Calculated properties

1. Cs3RbK2BiAs (space group P3m1), 1 + 1 superlattice: OFR2 (remark: doubtful: it includes the strain energy of another functional's geometry) formation energy -0.39 eV per atom
2. orthorhombic intermetallic TaCuNiPd (space group #25), (2+2) SL: PET-OMat-S (machine-learned potential) volume 13.8 Å³ per atom
3. trigonal Y2Pt2NiPdIn2 (space group #156), (1+1) SL: HSE calculated band gap 0.00 eV
4. Ag2BrI, sheet, two layers, turned 180°, I over Ag: HSE06@PBE calculated smallest direct gap 2.289 eV
5. LaYIr2AlGa2 (space group Cm), 1 + 1 superlattice: GGA-PBEsol volume 19.3 Å³ per atom
6. cubic intermetallic Be4IrAl (space group #216): GGA-PBEsol calculated band gap 0.80 eV
7. Co2NiCuAl2In2 (space group Pmm2), 1 + 1 superlattice: r²SCAN calculated band gap 0.00 eV
8. monoclinic K2Al2SeS3 (space group #8): HSE density 2.997 g/cm³, mean distance to the nearest neighbour 2.636 Å, lattice constant a 16.01 Å, lattice constant b 3.657 Å, lattice constant c 6.327 Å, β of the conventional cell 113.2 °